{"compound": "V4InSnC2", "space_group": "P-6m2", "method": "r²SCAN", "average net Bader charge per V atom [e]": 1.21, "average net Bader charge per In atom [e]": -0.53, "average net Bader charge per Sn atom [e]": -0.61, "average net Bader charge per C atom [e]": -1.85}
{"compound": "L-LiTa3O8", "method": "r²SCAN", "average net Bader charge per Li atom [e]": 0.92, "average net Bader charge per Ta atom [e]": 3.04, "average net Bader charge per O atom [e]": -1.25}